## Mo(110), with half a layer of O in threefold hollows (2×1), surface Mo atom (bonded to O and 10 Mo, and to Cl of the adsorbate; 1.1 Å below the adsorbate-free surface's top heavy atom; one of 4 alike) beside reacted Cl2 (split into 2 × Cl (on Mo)), coverage 0.89 per nm²
RPBE ΔSCF on r2SCAN+rVV10 geometries results
remark: other products may be lower
Mo 3d5/2 XPS peak position on a Fermi-referenced binding-energy scale calibrated with one measured line: 228.04 eV
Mo 3d5/2 core-level shift with respect to the substrate line: 0.14 eV